1. clean Mo(110), O atom (bonded to C) of intact adsorbed Co(CO)3(NO), 0.89 nm⁻² coverage: r²SCAN+rVV10 bonded O–C distance 1.14 Å, height along the surface normal, measured from the adsorbate-free slab's topmost heavy atom 4.9 Å
2. aqueous conversion of [Ba(C2H4O7P2)(H2O)4]²⁻ (capped trigonal prismatic, singlet, ligand bound by 3 phosphoryl O, protonated at alcohol O) to [Ba(C2H4O7P2)(H2O)6]²⁻ (square antiprismatic, singlet, ligand bound by 2 phosphoryl O, protonated at alcohol O), balanced by liquid water; ligand, in any protonation state: 1-hydroxyethane-1,1-diphosphonate: ωB97M-V/SMD//B3LYP-D4 with 12 explicit outer waters and a learned potential's vibrations (remark: not checked against measurements; unsure by about 10 kJ/mol) standard free energy change ΔG° at 25 °C 8.0 kJ mol⁻¹
3. Ti5Si3 (space group P63/mcm, hexagonal), diffusion of interstitial chlorine: PBEsol on rescaled r²SCAN geometries (remark: not checked against measurements) migration barrier for 3D diffusion without ZPE correction 6.43 eV, 3D diffusion barrier with r2SCAN zero-point correction 6.42 eV
4. GaN(10-10) fully terminated with OH on the top Ga atoms and H on the top N atoms, one per atom, recoil ejection of Ga(OH) from the surface, whole Ga(OH) group kicked along the outward surface normal, 3 Ga–N bonds to the surface, group's Ga atom 2.15 Å below the topmost atom, 0.99 nm² cell, 0 K: r2SCAN (remark: not checked against measurements) unrelaxed binding energy of Ga(OH) (cost of removal as a neutral unit, all atoms fixed) 7.36 eV
5. amorphous oxide of In and Zn in the atomic ratio 1:2, O atom (bonded to 2 In and 2 Zn at 1.92 to 2.33 Å), quenched structure 5, no defects: HSE06 on r²SCAN geometries (remark: such values missed their lab check; a learned potential made the glass) ¹⁷O QCC (C_Q) -2.81 MHz
6. the reaction CH3CH2I* → C2H5* + I* on Ru(0001) precovered with 1.9 (Cp) per nm², 1.59 nm² cell: optB88-vdW//rev-vdW-DF2 (remark: the same calculation in rev-vdW-DF2 missed its lab check on clean surfaces' barriers; any barrier to entering the layer is left out; further bonds break past the saddle) apparent activation energy relative to the gas-phase reactant -1.15 eV
7. dissociation of adsorbed HCHO into adsorbed HCO and H on F-precovered Rh(111) (11.9 F atoms per nm²), lateral cell area: 1.01 nm²: RPBE//rev-vdW-DF2 (remark: not checked against measurements; an adsorbed state may be short-lived) energy of reaction with all species adsorbed separately 1.44 eV
8. hydroxyl-covered monoclinic HfO2(001) with a bridging OH density of 7.6 × 10¹⁴ cm⁻², C atom (in C4HF6; bonded to 2 C and F) of reacted hexafluorobutadiene (turned into C4HF6 (with H from the slab, on Hf and O)), 0.95 nm⁻² coverage: HSE06 ΔSCF on r²SCAN+rVV10 geometries (remark: its lab check passed, but had no case like this; other products may be lower) C 1s core ionization energy (relative to the vacuum level of the surface with no adsorbate, calibrated using one experimental peak) 293.35 eV